DFT results

Within r²SCAN, Zr₆CoGa₂ (space group P6̄2m) is found to have a net moment of 0.14 μB/atom.
Within r²SCAN, BeZnSi₂P₄ (space group I4̄) is found to have an electron density of states mass of 1.2 m_e, an effective density of conduction states at 300 K of 3.2e+19 per cm³, a distance to the next conduction band of 0.00 eV, a hole mass of 0.46 m_e, a hole density of states mass of 1.4 m_e and an effective density of valence states at 300 K of 4.3e+19 per cm³.
La₂ThPN₅ (space group I4/mcm) was studied in r²SCAN, where its electrons per atom (filled shells, Th 5f) equals 0.6, its band centre from the valence band top (filled shells, Th 5f) equals -1.87 eV, its electrons per atom (filled shells, P 3p) equals 1.1, its band centre from the valence band top (filled shells, P 3p) equals -5.33 eV, its electrons per atom (filled shells, N 2p) equals 4.1 and its band centre from the valence band top (filled shells, N 2p) equals -2.67 eV.
Within r²SCAN, Rb₂TlBi (space group P2₁/m) is found to have a r2SCAN gap without the coupling of 0.49 eV.
Ba₂SrIn₂Bi₄ (space group C2/m) was studied in r²SCAN+rVV10, where its states at the Fermi level equals 0.20 per eV per atom.
Within HSE, Cu₃Mn(PO₄)₄ (space group Pm) is found to have a sizes of the largest moments within atomic spheres (Mn) of 3.28 μB.
Y₂AuSn (space group P2₁/m) was studied in r²SCAN, where its elastic constant (C11) equals 135 GPa, its elastic constant (C12) equals 46.6 GPa, its elastic constant (C13) equals 55.2 GPa, its elastic constant (C22) equals 132 GPa, its elastic constant (C23) equals 67.4 GPa and its elastic constant (C33) equals 97.9 GPa.
Within r²SCAN+rVV10, Pm₂TeS₂ (space group P3̄m1) is found to have an electron density of states mass of 0.90 m_e, an effective density of conduction states at 300 K of 2.1e+19 per cm³, a distance to the next conduction band of 1.28 eV, a hole mass of 0.55 m_e, a hole density of states mass of 0.51 m_e and an effective density of valence states at 300 K of 9.1e+18 per cm³.
InAl3As4 (space group P-43m) was studied in GW (G0W0 from r²SCAN), where its calculated least direct gap equals 2.45 eV, its quasiparticle weight at valence top equals 0.78, its quasiparticle weight at conduction bottom equals 0.80, its calculated band gap with spin-orbit coupling equals 2.35 eV and its calculated least direct gap with spin-orbit coupling equals 2.35 eV.
K₂SrOsO₆ (space group I4/m) was studied in r²SCAN, where its mean electron mass equals 1.00 m_e.
Within r²SCAN, VFe6Co (space group P4/mmm) is found to have a mean interband ε2 from 800 to 2500 nm of 37.
CsCe2Br6 (space group P-31m) was studied in r²SCAN+U, where its electron mass (in the ab plane) equals 5.9 m_e.
Within r²SCAN, Sc₂Mo₄Ni₃C₃ (space group C2/c) is found to have a resistivity times mean free path along worst axis of 25.4 ×10⁻¹⁶ Ω m² and a spin polarisation of current of 9 %.
Mg₆PdSn₂ (space group P6̄2m) was studied in r²SCAN (remark: metallic, and in good metals electrons carry most of the heat), where its bulk over shear modulus equals 2.28, its longitudinal sound speed equals 4.43 km/s, its transverse sound speed equals 2.33 km/s, its mean sound speed equals 2.60 km/s, its Debye temperature equals 280 K and its minimum lattice thermal conductivity equals 0.66 W/(m K).
Mo₂CrGa (space group Ama2) was studied in r²SCAN, where its quadrupole coupling size (Ga) equals 6.15 MHz and its highest NQR line (Ga) equals 3.10 MHz.
Within r²SCAN, V5CrMn4 (space group P4/mmm) is found to have an energy of formation of -0.18 eV/atom.